First-principles data

trigonal MgPb<sub>2</sub>S<sub>3</sub> (P-3m1)
functional: TASK
electron effective mass m*: 0.33 m0

orthorhombic MgSn<sub>3</sub>O<sub>4</sub> (Amm2)
functional: LDA
electron effective mass m*: 0.32 m0

tetragonal Ca<sub>2</sub>SrNAs (P4/mmm)
functional: LDA
remark: doubtful: the gap is so narrow that the bands may be inverted
electron effective mass m*: 0.09 m0

MgGeSb2O8 (C2/m)
functional: WC
electron effective mass m*: 0.29 m0